Computed values

DFT-LDA gives a (010)-oriented TaWO4 surface [Cmmm, orthorhombic] (3.6 Å thin film) a density of states within about 0.2 eV of the Fermi energy of 0.561 states/eV per atom.

revPBE gives a (110)-oriented CsCl-type MgRh surface (13.1 Å thin film) a density of states within about 0.2 eV of the Fermi energy of 0.746 states/eV per atom.

LAK predicts that aluminum incorporated on the germanium sublattice in Ti2CGe MAX phase [P6_3/mmc, hexagonal] (x_Al = 25%) has a density of states within about 0.4 eV of the Fermi energy of 0.372 states/eV per atom.

DFT (PBE) predicts that the (11-20) surface of CdZnSSe [P3m1] (4.0 Å film) has a CBM depth below vacuum of 3.51 eV.

DFT (PBEsol) predicts that a (100)-oriented tetragonal SrTiO3 surface (8.2 Å thin film) has a geometric slab thickness excluding atomic radii of 7.507 Å and a shortest nearest-neighbor distance of 1.755 Å.

DFT (PBE) predicts that a neutral missing gallium atom in beta-NiGa (supercell of 32 atoms) has a density of states within about 0.4 eV of the Fermi energy of 0.514 states/eV per atom.

DFT (PBEsol) predicts that a (001)-oriented MoCrSi2 surface [P2_1, monoclinic] (9.4 Å thin film) (remark: doubtful) has an average distance from each atom to its closest neighbor of 2.390 Å, a geometric slab thickness excluding atomic radii of 7.685 Å and a shortest nearest-neighbor distance of 2.344 Å.

PET-OMAD-S (machine-learned potential) predicts that ordered Al4Sb0.5As2.5Bi [I-42m, tetragonal] has an enthalpy of formation of -0.22 eV/atom.

DFT (PBEsol) gives a (010)-oriented In2AlAs2Sb surface [Imm2, orthorhombic] (8.6 Å thin film) a CBM depth below vacuum of 4.03 eV.

PET-OMat-S (machine-learned potential) gives CoIr [P4/mmm, tetragonal] (remark: doubtful: the cell and its end members may not have kept one structure) an enthalpy of mixing ΔH_mix with respect to pure Fm-3m iridium and Fm-3m cobalt of 24.98 meV per atom.

RPBE predicts that ordered ZnSe0.75Te0.25 [P3m1, trigonal] (remark: doubtful: it includes the strain energy of another functional's geometry) has an enthalpy of formation of -0.60 eV/atom.

SevenNet-l3i5 (machine-learned potential) gives a (100)-oriented ordered Zr0.5Ti0.5Si surface [Pmn2_1, orthorhombic] (5.6 Å thin film) a surface energy σ of 1.84 J m⁻².

r2SCAN meta-GGA predicts that AlInGa2SbAs3 [Pm] has an effective mass of electrons of 0.06 m0.

SevenNet-l3i5 (machine-learned potential) predicts that YLuSi2O7 [C2] has a V/N of 13.0 Å³ per atom.

revPBE+D3(BJ) predicts that a (11-20)-oriented ordered In0.5Al0.5N surface [P3m1, trigonal] (10.0 Å thin film) has a valence band maximum below the vacuum level of 5.21 eV.

TPSS predicts that a (100)-oriented Al2GaAs3 surface [I-4m2, tetragonal] (8.0 Å thin film) (remark: doubtful: it includes the strain energy of another functional's geometry) has a surface energy σ of 0.68 J m⁻².